Calculated properties

free-standing 2H-phase WSe2 monolayer with one Se atom replaced by N2 was studied in dielectric-dependent range-separated hybrid r2SCAN (remark: the same atoms are lower as another defect; such values missed their lab check), where its transition level ε(-1/-2) measured from the VBM equals 2.69 eV, its transition level ε(-1/-2) measured down from the CBM equals -0.11 eV and its ε(-1/-2) − E_vac equals -3.08 eV.
Rhenium on the zirconium site (Re_Zr) in monoclinic ZrO₂ (spin-polarized, total moment 1 μB at charge state +2 and 2 μB at charge state +1) was studied in r2SCAN (remark: this method missed its lab check), where its transition level ε(+2/+1) measured from the VBM equals 1.46 eV and its transition level ε(+2/+1) measured down from the CBM equals 2.70 eV.